First-principles data

GGA-PBEsol predicts that Si₂SeO₃ [C2] (remark: doubtful: the cell and its end members may not have kept one structure) has a SiO₂–SiSe₂ mixing energy (I4̄2d endmembers as reference) of 92.24 meV per atom.